{"formula": "Ir(111), with a quarter layer of O in fcc hollows (2×2)", "case": "C atom (bonded to 3 H and Pt; 4.3 Å above the adsorbate-free surface's top heavy atom; one of 2 alike) of intact adsorbed Pt(MeCp)Me3, coverage 0.98 per nm²", "xc": "r2SCAN ΔSCF on r2SCAN+rVV10 geometries", "remark": "not checked against measurements; a charge-transfer final state, so the main line may lie higher", "ΔBE(C 1s) vs. C bonded to 3 H and Pt in MeCpPtMe3(g), after adding the work function Φ of the adsorbate-free surface [eV]": 0.43, "final-state (screening) part of the C 1s shift (relative to C bonded to 3 H and Pt in gaseous Pt(MeCp)Me3, after adding the adsorbate-free surface's work function) [eV]": -1.43}
{"formula": "the gas-phase dissociative ionization e⁻ + GeMe3Cl → GeMe2Cl⁺ + CH3 + 2 e⁻", "xc": "ωB97M-V//ωB97X-D3(BJ)", "remark": "not checked against measurements", "0 K thermochemical threshold energy [eV]": 10.30}
{"formula": "Cu", "sg": "Fm-3m", "case": "free-standing 1.07 nm thick (100) film, 6 atomic layers", "xc": "RPBE on rescaled r2SCAN geometries", "remark": "this method missed its lab check on elements' work functions", "Φ [eV]": 4.30}
{"formula": "Si27C18O45H54 model of organosilicate glass (SiCOH) with a methyl-to-silicon ratio of 2:3", "case": "reaction Si-O + HBr → Si-Br + H-O of one molecule with one Si-O bond, at one 1.62 Å bond picked as typical, with the attacked Si bonded to 4 O, and the leaving O to 2 Si at an angle of 139° to the bond", "xc": "r2SCAN+rVV10", "remark": "not checked against measurements; the glass is a bond-switching model", "ΔE(free molecule + empty glass → pre-reaction complex) [eV]": -0.38}